Calculated properties

| formula | case | functional | remark | log10(k/s⁻¹) from the adsorbed state at 800 °C | log10(k/s⁻¹) from the adsorbed state at 1000 °C |
|---|---|---|---|---|---|
| clean Si(001)-(2×1) with rebonded SB steps | reaction AsH3(g) → AsH2* + H* (dissociative adsorption) at the two atoms of the upper terrace's last dimer (bare Si and bare Si), 4.73 nm² cell | transition-state theory on rev-vdW-DF2//r2SCAN+rVV10 | r2SCAN+rVV10 missed its lab check on barriers; the steps were kept buckled, though a level form with spins is lower in some methods | 10.6 | 11.0 |